- bare monoclinic HfO2(001), Si atom (bonded to 3 H and Si) of intact adsorbed Si2H6, coverage 0.95 per nm²: r²SCAN ΔSCF on r²SCAN+rVV10 geometries (remark: not checked against measurements; the surface is metastable, as it has a lower form; at best metastable, as a reacted form is lower; a bond of the surface opens) Si 2p3/2 XPS chemical shift referenced to the Si atom bonded to Si and 3 H in the free Si2H6 molecule -0.45 eV, initial-state Si 2p3/2 binding energy shift with respect to Si bound to 3 H and another Si in gaseous Si2H6 0.68 eV, ΔBE_final-state(Si 2p3/2) vs. Si bonded to 3 H and Si in Si2H6(g) -1.13 eV
- clean (0001)-oriented α-Al2O3 surface, Si atom (bonded to 3 H, and to O of the surface) of intact adsorbed SiH3Cl, surface coverage 0.73 nm⁻²: PBEsol ΔSCF on r²SCAN+rVV10 geometries (remark: not checked against measurements; partly dissociated, with a bond stretched by over 18%; at best metastable, as a reacted form is lower; a bond of the surface opens) Si 2p3/2 XPS chemical shift vs. the Si atom bonded to 3 H and Cl in the free SiH3Cl molecule -0.61 eV